compound	space group	system	theory	result
TaSbV₂O₁₀	P4	(001) biaxial strain, ε = +0.8%	PET-OMat-S+D3(BJ) (machine-learned potential)	energy difference ΔE with respect to the unstrained lattice 0.654 meV/atom; direction-averaged in-plane stress σip (positive for tension) 0.987 GPa
clinoenstatite (magnesium metasilicate)	-	uniaxial strain ∥ [100]: +3.6%, transverse dimensions constant	DFT (PBEsol)	energy difference ΔE with respect to the unstrained lattice 9.524 meV/atom; uniaxial stress (tension positive) 7.917 GPa